r²SCAN gives As2BaNi2 (C2/m, no. 12) (NM calculation) a volume of 20 Å³ per atom.
DD-r²SCANH with spin-orbit coupling gives KTlBr4 (Pnma) a computed band gap of 4.0 eV.